Q: What does DFT (r2SCAN) give for SnWO5 (Cm) (remark: doubtful: it includes the strain energy of another functional's geometry)?
A: The enthalpy of formation is -1.96 eV per atom.

Q: What does DFT (PBEsol) give for ZnTlGaO4 (R3m)?
A: The enthalpy of formation is -1.37 eV per atom.